Calculated properties

compound, space group, case, functional, result, expt.
AlCuAs2, "P-421m, no. 113", -, r2SCANh, static dielectric constant ε_0 14, -
calcite-type scandium borate, "R-3c, no. 167", -, r2SCAN meta-GGA, "mean linear thermal expansion coefficient at 300 K within the full quasi-harmonic approximation (r2SCAN) 5.1 10⁻⁶/K; degree of cancellation of the positive thermal expansivity contribution by negative-γ phonon modes at T = 300 K (r2SCAN meta-GGA) 4 %; min. directional CLTE (r2SCAN, 300 K) 2.0 10⁻⁶/K; largest principal value of the r²SCAN thermal expansion tensor at 300 K 10.9 10⁻⁶/K; spread of the three axial thermal expansion coefficients at 300 K (r2SCAN) 8.9 10⁻⁶/K; thermal expansion coefficient along the axis of lowest expansion at 300 K calculated with r2SCAN 2.0 10⁻⁶/K", "linear thermal expansion coefficient 1.24 10⁻⁶/K (calcite type, in the basal plane, 298 K)"
lithium lutetium fluoride, "I41/amd, no. 141", -, r2SCAN meta-GGA, ε_inf 2.16; frequency of the lowest Γ-point optical mode 73 1/cm; max. Gamma-point phonon frequency (incl. LO/TO splitting) 709 1/cm, -
Ag3SbS4, "Pmn21, no. 31", -, HSE06 hybrid DFT, calculated energy band gap 1.3 eV, -
PdTl2As4Se8(001) surface, "P-1, no. 2", -, r2SCAN+rVV10, γ_surf 0.2 J/m2, -
ZrHf2MgN4, "P4/mmm, no. 123", -, r2SCAN meta-GGA, formation energy per atom -1.8 eV atom⁻¹, -
Bi2Mn2CaSrH2, "P4mm, no. 99", -, HSE06 hybrid DFT, "highest zone-centre vibrational wavenumber from HSE06, excluding the LO shift 838 1/cm; HSE06 I_IR of the most intense line 6437 km/mol per formula unit; total IR intensity per unit volume (HSE06) 73.52 km/mol per Å³; fraction of the total IR intensity in the strongest line (HSE06) 50 %; frequency ω of the mode with the highest IR intensity at the HSE06 level 777 1/cm", -
Cu2AgNaO4, "P-1, no. 2", -, r2SCAN+U, volume 11 Å^3/atom, -
Cu2Be13Te14, Pm, temperature: 300, HSE06 hybrid DFT, "κ_L along the highest-κ_L direction (BTE, HSE06, 300 K) 6.49 W m⁻¹ K⁻¹; HSE06-BTE average κ_lat at 300 K with no isotope scattering 5.43 W m⁻¹ K⁻¹; 4-phonon scattering normalised by total scattering for heat-transporting modes at 300 K (phonon Boltzmann equation, HSE06 hybrid DFT) 17.0 %; HSE06 BTE mean free path Λ_50 at 50% thermal conductivity accumulation at 300 K 20.5 nm; BTE-calculated a-axis lattice thermal conductivity κ_L at T = 300 K at the HSE06 level 6.49 W m⁻¹ K⁻¹; κ_lat along the b axis at 300 K from the phonon Boltzmann equation in HSE06 5.93 W m⁻¹ K⁻¹", -
Al2CuTa3C, "Fd-3m, no. 227", -, r2SCAN meta-GGA, bulk modulus B 207 GPa, -
Fe2SrO4, "Cmc21, no. 36", -, r2SCAN meta-GGA, net spin moment 0.0 μB/atom, -
Mg4Se3S, "P-43m, no. 215", temperature: 300, Boltzmann equation in the hybrid HSE06, "direction-averaged lattice thermal conductivity κ_lat at 300 K from the HSE06 phonon BTE 16.60 W m⁻¹ K⁻¹; κ_L along the lowest-κ_L direction (HSE06, 300 K) 16.6 W m⁻¹ K⁻¹; max/min LTC anisotropy at 300 K (DFT-HSE06 + BTE) 1.00; mode-averaged relative phonon linewidth ⟨Γ/ω⟩ (HSE06 + BTE, 300 K) 0.77 %; coherence fraction κ_C/κ_L at 300 K (HSE06, BTE) 1.30 %", -
Be2Al2O5, C2221, -, r2SCAN meta-GGA, electronic contribution to the dielectric constant from r2SCAN 3.00, -
WP, P42mc, -, r2SCAN meta-GGA, formation energy per atom -0.4 eV atom⁻¹, -
beryllium, "R-3m, no. 166", spin-orbit: if heavy, linear response in r2SCAN, EPC constant λ 0.15, Be (P63/mmc): electron–phonon coupling constant 0.24 (empirical value)
La4As3, I-43d, (110) surface, r2SCAN+rVV10, γ_surf 1.1 J/m2, -
InAl3Sb4, P-43m, -, r2SCAN+rVV10, mass per unit volume 4.66 g/cm³; energy above the convex hull of competing phases 6 meV/atom; cohesive energy E_c 3.36 eV atom⁻¹, -
V3Nb3O8, "P21/m, no. 11", "double counting: following, bands: r2scan, kelvin: 600, wavelength: 633", "r2SCAN+DMFT at 600 K with no U on the anions, paramagnetic, at long wavelengths", DMFT refractive index n in the long-wavelength limit 3.21, -
cubic pyrochlore cadmium pyroniobate, -, -, r2SCAN meta-GGA, formation energy per atom -2.4 eV atom⁻¹, -
KCuS2, Cmcm, -, r2SCANh, calculated E_g (direct) 1.73 eV; mass per unit volume 2.37 g/cm³; energy above the convex hull of competing phases 65 meV/atom, -
TiGa4O8, "C2/m, no. 12", -, HSE06 hybrid DFT, "κ_L along the highest-κ_L direction (BTE, HSE06, 300 K) 17.26 W m⁻¹ K⁻¹", -
Mo2SiS6, "P-3m1, no. 164", -, optB86b-vdW, volume 18 Å^3/atom, -
In2Zn2Pd5, "P4/mmm, no. 123", -, r2SCAN meta-GGA, formation energy per atom -0.5 eV atom⁻¹, -
AcTiO3, Pnma, (100) surface, r2SCAN meta-GGA, γ_surf 1.2 J/m2, -